According to PW91, Zr2GeSiO8 [I-4, #82] (+2.4% [110] uniaxial strain, lateral dimensions fixed) has a strain-induced change in total energy of 7.051 meV per atom and a tension-positive uniaxial stress of 8.748 GPa.

At the MEAM (force field) level, CrFe4 [C2/m] (+1.2% uniaxial strain along [001]) shows a strain-induced change in total energy of 1.444 meV per atom and a tension-positive uniaxial stress of 3.222 GPa.

According to SevenNet-l3i5 (machine-learned potential), GaAlO3 [Cm, #8] (+1.5% biaxial (001) strain at constant perpendicular cell length) has a strain-induced change in total energy of 5.612 meV per atom and an average in-plane normal stress (+ tensile, − compressive) of 5.671 GPa.

At the rev-vdW-DF2 level, AlP2N3 [C2/m, #12] (-0.5% isotropic strain within the (001) plane) shows a strain-induced change in total energy of 0.223 meV per atom and an average in-plane normal stress (+ tensile, − compressive) of -0.289 GPa.

According to PBEsol, a 2D sheet of Pt3TeSSe4 (+1.6% uniaxial strain along the shortest lattice vector, other dimensions fixed) has a strain-induced change in total energy of 2.254 meV per atom and a 2D uniaxial stress σ (positive in tension) of 1.165 N/m.

According to SevenNet-l3i5+D3(BJ) (machine-learned potential), SrPbTi2O6 [Amm2, #38] (-3% isotropic strain within the (001) plane) has a strain-induced change in total energy of 11.46 meV per atom and an average in-plane normal stress (+ tensile, − compressive) of -2.312 GPa.

According to SevenNet-0+D3(BJ) (machine-learned potential), Ba2ZrTiO6 [P4/mmm, #123] (+3% isotropic strain within the (110) plane) has a strain-induced change in total energy of 23.85 meV per atom and an average in-plane normal stress (+ tensile, − compressive) of 8.603 GPa.

According to r2SCAN, Cd3Hg3S5Se [P3m1, #156] (-3% isotropic strain within the (0001) plane) has a strain-induced change in total energy of 14.03 meV per atom and an average in-plane normal stress (+ tensile, − compressive) of -2.755 GPa.

At the PET-OMAD-S (machine-learned potential) level, TiAl2 [Cmmm, #65] (under uniaxial strain of -2% in the [010] direction) shows a strain-induced change in total energy of 2.884 meV per atom and a tension-positive uniaxial stress of -2.924 GPa.

At the PBE level, HfSnO4 [P2/c, #13] (-3.6% biaxial (010) strain at constant perpendicular cell length) shows a strain-induced change in total energy of 42.76 meV per atom and an average in-plane normal stress (+ tensile, − compressive) of -13.96 GPa.

At the PBE level, a 2D sheet of GeBi2STe3 (uniaxial strain of +3% in the sheet plane, transverse to the shortest primitive vector) shows a strain-induced change in total energy of 4.578 meV per atom and a 2D uniaxial stress σ (positive in tension) of 2.140 N/m.

According to PET-OMat-S (machine-learned potential), SnBi2Se2S [Imm2, #44] (under uniaxial strain of +0.5% in the [010] direction) has a strain-induced change in total energy of 0.266 meV per atom and a tension-positive uniaxial stress of 0.617 GPa.

According to PET-MAD-S 1.6 (machine-learned potential), In2TeS [Fmmm, #69] (under uniaxial strain of +0.8% in the [001] direction) has a strain-induced change in total energy of 0.171 meV per atom and a tension-positive uniaxial stress of 0.218 GPa.

At the PBEsol level, Fe2CoNiB2 [Pma2, #28] (+1.5% isotropic strain within the (001) plane) (remark: doubtful) shows a strain-induced change in total energy of 4.425 meV per atom.

According to MACE-MPA-0 (machine-learned potential), rutile cobaltous fluoride (+6.75% shear deformation between [100] and [001]) has a strain-induced change in total energy of 4.963 meV per atom and a shearing stress (τ) of 1.941 GPa.

According to PBE, cubic perovskite SrNbO3 [Pm-3m] (-1% uniaxial strain along [110]) has a strain-induced change in total energy of 0.727 meV per atom and a tension-positive uniaxial stress of -1.770 GPa.

According to PET-OMat-S (machine-learned potential), Ta2NbC3 [C2/m, #12] (under uniaxial strain of +1.6% in the [001] direction) has a strain-induced change in total energy of 3.578 meV per atom and a tension-positive uniaxial stress of 6.365 GPa.

According to rigid-ion Morse (force field), MgZn5O6 [P-3m1] (-3% uniaxial strain along [11-20]) has a strain-induced change in total energy of 7.862 meV per atom and a tension-positive uniaxial stress of -9.397 GPa.

According to LDA, Mg2GeSiN4 [Pc, #7] (under uniaxial strain of +2.25% in the [100] direction) has a strain-induced change in total energy of 4.566 meV per atom and a tension-positive uniaxial stress of 6.140 GPa.

At the GFN1-xTB (tight binding) level, MoSSe [P-6m2, #187] (under uniaxial strain of -2.4% in the [1-100] direction) (remark: doubtful: it relaxed to a cell whose proportions differ from the given one's by over 8%) shows a strain-induced change in total energy of 4.596 meV per atom and a tension-positive uniaxial stress of -3.307 GPa.

According to PBE, cubic strontium titanium trioxide [Pm-3m, #221] (-0.8% isotropic strain within the (001) plane) has a strain-induced change in total energy of 1.905 meV per atom and an average in-plane normal stress (+ tensile, − compressive) of -2.913 GPa.

At the SevenNet-l3i5 (machine-learned potential) level, hafnium zirconate (HfZrO4) [Pc, #7] (+1% isotropic strain within the (010) plane) shows a strain-induced change in total energy of 1.869 meV per atom and an average in-plane normal stress (+ tensile, − compressive) of 2.551 GPa.

According to PET-OMat-S (machine-learned potential), CuAu-ordered Ga2SbAs [P-4m2] (+1.6% biaxial strain in the (100) plane) has a strain-induced change in total energy of 4.641 meV per atom and an average in-plane normal stress (+ tensile, − compressive) of 1.684 GPa.

At the SevenNet-0 (machine-learned potential) level, FeGa2Te4 [P-42m, #111] (+2% isotropic strain within the (001) plane) (remark: not the ground state) shows a strain-induced change in total energy of 2.648 meV per atom and an average in-plane normal stress (+ tensile, − compressive) of 0.688 GPa.

According to PBEsol, Mg3ZnTe4 [Cmmm, #65] (under uniaxial strain of +3% in the [001] direction) has a strain-induced change in total energy of 4.889 meV per atom and a tension-positive uniaxial stress of 2.050 GPa.

At the PBEsol level, MgCdZnO3 [P3m1] (+1% biaxial strain in the (0001) plane) shows a strain-induced change in total energy of 1.149 meV per atom and an average in-plane normal stress (+ tensile, − compressive) of 1.379 GPa.

According to PBE, Ru4Ge3Sn [R3, #146] (+2.4% biaxial (0001) strain at constant perpendicular cell length) has a strain-induced change in total energy of 20.21 meV per atom and an average in-plane normal stress (+ tensile, − compressive) of 8.190 GPa.

According to optB86b-vdW, MoSeTe [R3m, #160] (+2.4% isotropic strain within the (0001) plane) has a strain-induced change in total energy of 13.63 meV per atom and an average in-plane normal stress (+ tensile, − compressive) of 3.896 GPa.

At the PET-MAD-S 1.6+D3(BJ) (machine-learned potential) level, rock-salt lithium hydride (under uniaxial strain of +2% in the [111] direction) shows a strain-induced change in total energy of 1.003 meV per atom and a tension-positive uniaxial stress of 2.120 GPa.

According to LDA, SiGe3C4 [P-43m, #215] (+1.5% isotropic strain within the (111) plane) has a strain-induced change in total energy of 8.073 meV per atom and an average in-plane normal stress (+ tensile, − compressive) of 7.564 GPa.

According to MACE-MPA-0 (machine-learned potential), manganese monotelluride (MnTe) [P63/mmc, #194] (+3.6% biaxial (0001) strain at constant perpendicular cell length) has a strain-induced change in total energy of 19.86 meV per atom and an average in-plane normal stress (+ tensile, − compressive) of 3.530 GPa.

At the MEAM (force field) level, MnFeNi2 [I-4m2, #119] (+2.4% isotropic strain within the (001) plane) (remark: not the ground state) shows a strain-induced change in total energy of 7.728 meV per atom and an average in-plane normal stress (+ tensile, − compressive) of 4.122 GPa.